Q: What does DFT-PBE give for diindium monoxide (space group Pn$\bar{3}$m)?
A: The lowest Γ-point phonon frequency excluding acoustic modes (imaginary reported as negative) is -87.18 1/cm.

Task: estimate the PET-OMAD-S (machine-learned potential) result for RuPt (space group P4/mmm) (+0.8% isotropic strain within the (001) plane).
Answer: lowest Γ-point phonon frequency excluding acoustic modes (imaginary reported as negative) 161.1 1/cm